LiThPtIn in F-43m; r²SCAN; density: 11.03 g/cm3; formation energy with respect to competing phases: 76 meV/atom; cohesion energy: 4.71 eV atom⁻¹
In2P2O7 in P21/c; r2SCAN+rVV10; magnetization M: 0.00 μ_B/atom
Rb8H3O in R-3m; r2SCAN+rVV10; energy barrier for interlayer sliding: 0.19 meV/Å^2; interlayer slip barrier (harder-to-shear interface if there are two): 0.19 meV/Å^2
C3NTa4 in Pm-3m; r²SCAN; density: 14.63 g/cm3; formation energy with respect to competing phases: 81 meV/atom; cohesion energy: 8.21 eV atom⁻¹; electronic DOS g(E_F): 0.33 per eV per atom
B3C13Cs2 in P6/mmm; r²SCAN; shear modulus μ: 56 GPa; Young's modulus E: 140 GPa
GaLiMg2Te4 in I-42m; the study of doping limits (r2SCAN+rVV10, against HSE06's band edges); E_F − E_V at the p-type doping limit: 0.77 eV; n-type dopability limit below the conduction-band minimum (CBM): 0.96 eV; min(n-type doping limit below CBM, p-type doping limit above VBM): 0.77 eV
Ba7Cu4Ir4O24Sb in P1; r2SCAN+U; density: 7.71 g/cm3; formation energy with respect to competing phases: 72 meV/atom
Ca23O32RbTaZr3 in Amm2; r²SCAN; magnetization M: 0.00 μ_B/atom
CsLaO7Ta2 in Pmc2_1; HSE06; calculated band gap E_g: 4.19 eV
AlGeNaTe4 in I-4; r2SCAN+rVV10; atomic volume: 34.5 A^3/atom
Rb31BaAcTi7O32 in P1; r2SCANh; E_form: -2.20 eV atom⁻¹
LaPtRuSi2 in P4/nmm; r²SCAN; E_form: -1.07 eV atom⁻¹
B3LiTa in R-3m; r²SCAN; density: 7.07 g/cm3; formation energy with respect to competing phases: 28 meV/atom; cohesion energy: 6.19 eV atom⁻¹; electronic DOS g(E_F): 0.21 per eV per atom
RaSi3O7 in P21; HSE06; calculated band gap E_g: 6.38 eV
ordered In0.5Ga1.5O3 in Cm, hydrogen at an interstitial site (H_i); r2SCAN, against HSE06's band edges; formation energy of interstitial H⁺ with the Fermi level at the valence band maximum (H2 gas reference): -2.36 eV
O4RuSr in I4_1/amd; HSE06; calculated band gap E_g: 2.49 eV